Formula; Space group; Method; Remark; Result
triclinic Cs3NiO2(O2)2; P-1, No. 2; r2SCAN+U; the magnetic order is undecided; "magnetisation 0.15 T; lead of parallel spins over the best other order 1 meV per magnetic atom"
EuIn2O4; Fd-3m; r2SCAN+rVV10; -; "density 7.10 g/cm³; cohesive energy 4.99 eV/atom"
monoclinic LiHo(CN2)2; C2/m, No. 12; r2SCAN+rVV10; -; "density 4.23 g/cm³; energy above competing phases 23 meV/atom"
orthorhombic Y2PdGe6; Amm2, No. 38; r²SCAN; -; volume 20.0 Å³ per atom
orthorhombic sodium manganese dioxide; Cmc21, No. 36; r2SCAN+U+rVV10; -; energy of formation -2.02 eV per atom
tetragonal Ba3SiO3; P4/nbm, No. 125; r²SCAN; -; volume 21.8 Å³ per atom
Ti2Cu; I4/mmm; r²SCAN; -; net moment 0.00 μB per atom
orthorhombic TiFeP; Pnma, No. 62; GGA-PBE; -; net moment 0.00 μB per atom
orthorhombic Ba2Co4Ge3As; Amm2, No. 38; r²SCAN; -; energy of formation -0.41 eV per atom
KSb2Cl7; Ima2; r2SCAN+rVV10; -; volume 31.1 Å³ per atom
trigonal CaAl2C2; P-3m1, No. 164; HSE; -; volume 12.9 Å³ per atom
Cs2AgSbBr6 double perovskite; Fm-3m; HSE; -; computed least direct gap 2.68 eV
SrHg2F6; P-6; r2SCAN+rVV10; -; energy of formation -2.52 eV per atom
rhombohedral Rb4Au7Sn2; R-3m, No. 166; GGA-PBE; -; energy of formation -0.36 eV per atom
rhombohedral Li5Nd2Zn3Sb6; R3m, No. 160; r²SCAN; -; "density 5.36 g/cm³; energy above competing phases 42 meV/atom; states at Fermi level 0.20 per eV per atom"
monoclinic K2Sn2S5; C2/c, No. 15; HSE; -; computed least direct gap 2.58 eV